Calculated properties

Task: estimate the HSE06 result for Cs4H2FBr (space group Pmmm, No. 47) (remark: doubtful).
Answer: harmonic mean of the directional hole effective masses 0.887 mₑ

Q: What does HSE06 give for the (11-20) face of Ga2In2P3As (space group P3m1, No. 156) (6.0 Å thin film)?
A: The theoretical smallest valence-to-conduction band gap at the same k-point is 1.718 eV.

Q: What does LDA give for Na3Li3Zn2NiO6 (space group P31m) (remark: doubtful: it includes the strain energy of another functional's geometry)?
A: The E_form is -1.76 eV per atom.

Task: estimate the rev-vdW-DF2 result for an ultrathin sheet of zirconium tin selenide (ZrSnSe4) (space group C2/m, No. 12) (2-layer).
Answer: mean density of states in a window of roughly ±0.2 eV centred on EF 0.253 states/eV per atom